Simulation summary

Q: What does r²SCAN+rVV10 give for a surface O atom (bonded to Si, and to Mo of the adsorbate; 0.4 Å below the adsorbate-free surface's top heavy atom) beside the adsorbed product of the step O-H* + Mo(NMe2)4 → O-Mo(NMe2)3* + HNMe2 on (101) face of alpha-cristobalite SiO2 carrying 4.9 hydroxyls per square nanometre as single silanols (surface coverage 0.61 nm⁻²) (remark: the product may have lower forms)?
A: The d_O-Si is 1.60 angstrom and the surface–adsorbate O–Mo bond length is 1.92 angstrom.

Task: estimate the r²SCAN+rVV10 result for a surface O atom (bonded to Si, and to Al of the adsorbate; level with the adsorbate-free surface's top heavy atom) beside the adsorbed product of the step O-H* + AlMe3 → O-AlMe2* + CH4 on Si0.5Ge0.5(100) slab with one Si-bound OH and one Ge-bound H per dimer, alternating between the two sides of the row (surface coverage 0.82 nm⁻²) (remark: one random arrangement of the alloy; the product may have lower forms).
Answer: d_O-Si 1.62 angstrom and surface–adsorbate O–Al bond length 1.71 angstrom